| formula | space group | case | theory | formation energy ΔE_f of the ionised Cu dopant at the VB maximum [eV] |
|---|---|---|---|---|
| PtGe2Te2I2Cl2 | No. 164 | Cu_Ge center | derived from HSE06, and from a hydrogen-like model (on r2SCAN+rVV10's band mass), and from the study of a defect (r2SCAN+rVV10, against HSE06's band edges) | -0.01 |
| PtGe2Te2I2Br2 | No. 164 | Cu_Ge center | derived from HSE06, and from a hydrogen-like model (on r2SCAN+rVV10's band mass), and from the study of a defect (r2SCAN+rVV10, against HSE06's band edges) | -0.27 |